Computed values

At the r2SCAN meta-GGA level, Mg substituting for Sc at the Σ5 (310)[001] symmetric tilt grain boundary in L1_2-Al3Sc (most stable site, one solute atom per 1.06 nm²) shows a shortest Mg-Al distance from the solute of 2.94 Å, a shortest Mg-Sc distance from the solute of 3.31 Å, a Bader charge of the Mg solute of 1.52 e and a Voronoi volume of the Mg solute of 21.2 Å³.